{"compound": "L12 MnZn3", "space_group": "Pm-3m", "method": "r2SCAN meta-GGA", "number of electrons in occupied 3d states per Mn atom": 5.9, "band center ε_3d − EF of occupied Mn states [eV]": -2.87, "number of electrons in occupied 3d states per Zn atom": 10, "band center ε_3d − EF of occupied Zn states [eV]": -7.74}
{"compound": "(XeF2)(N2O4)", "space_group": "P-1", "method": "r2SCAN+rVV10", "number of electrons in occupied 5p states per Xe atom": 4.6, "DOS-weighted average of E − E_VBM over occupied Xe 5p states [eV]": -2.95, "number of electrons in occupied 2p states per N atom": 1.9, "DOS-weighted average of E − E_VBM over occupied N 2p states [eV]": -7.21, "number of electrons in occupied 2p states per O atom": 4.2, "DOS-weighted average of E − E_VBM over occupied O 2p states [eV]": -3.99}
{"compound": "LuCuOS", "space_group": "P4/nmm", "method": "r2SCAN meta-GGA", "number of electrons in occupied 5d states per Lu atom": 1.3, "DOS-weighted average of E − E_VBM over occupied Lu 5d states [eV]": -4.46, "number of electrons in occupied 4f states per Lu atom": 14, "DOS-weighted average of E − E_VBM over occupied Lu 4f states [eV]": -4.09, "number of electrons in occupied 3d states per Cu atom": 9.8, "DOS-weighted average of E − E_VBM over occupied Cu 3d states [eV]": -2.11}
{"compound": "K2S4Se5", "space_group": "P1", "method": "r2SCAN+rVV10", "number of electrons in occupied 3p states per K atom": 6.0, "DOS-weighted average of E − E_VBM over occupied K 3p states [eV]": -13.69, "number of electrons in occupied 4p states per Se atom": 4.2, "DOS-weighted average of E − E_VBM over occupied Se 4p states [eV]": -2.96, "number of electrons in occupied 3p states per S atom": 4.2, "DOS-weighted average of E − E_VBM over occupied S 3p states [eV]": -3.89}
{"compound": "Au4ZnGa2", "space_group": "R-3m", "method": "r2SCAN meta-GGA", "number of electrons in occupied 5d states per Au atom": 9.7, "band center ε_5d − EF of occupied Au states [eV]": -5.01, "number of electrons in occupied 3d states per Zn atom": 10, "band center ε_3d − EF of occupied Zn states [eV]": -8.04, "number of electrons in occupied 4s states per Ga atom": 1.4, "band center ε_4s − EF of occupied Ga states [eV]": -6.99}
{"compound": "C16H12Cl3FeN2O2", "space_group": "P-1", "method": "r2SCAN+rVV10", "number of electrons in occupied 2p states per C atom": 2.7, "DOS-weighted average of E − E_VBM over occupied C 2p states [eV]": -5.41, "number of electrons in occupied 2p states per O atom": 4.8, "DOS-weighted average of E − E_VBM over occupied O 2p states [eV]": -4.30, "number of electrons in occupied 3p states per Cl atom": 5.3, "DOS-weighted average of E − E_VBM over occupied Cl 3p states [eV]": -2.89}
{"compound": "CdO6Pb2U", "space_group": "P2_1/c", "method": "r2SCAN meta-GGA", "number of electrons in occupied 6d states per U atom": 1.7, "DOS-weighted average of E − E_VBM over occupied U 6d states [eV]": -3.77, "number of electrons in occupied 5f states per U atom": 2.5, "DOS-weighted average of E − E_VBM over occupied U 5f states [eV]": -1.93, "number of electrons in occupied 2p states per O atom": 4.8, "DOS-weighted average of E − E_VBM over occupied O 2p states [eV]": -2.22}
{"compound": "InNi9Zr2", "space_group": "P4/mmm", "method": "r2SCAN meta-GGA", "number of electrons in occupied 4d states per Zr atom": 3.3, "band center ε_4d − EF of occupied Zr states [eV]": -3.00, "number of electrons in occupied 3d states per Ni atom": 8.9, "band center ε_3d − EF of occupied Ni states [eV]": -1.79, "number of electrons in occupied 5s states per In atom": 1.3, "band center ε_5s − EF of occupied In states [eV]": -6.60}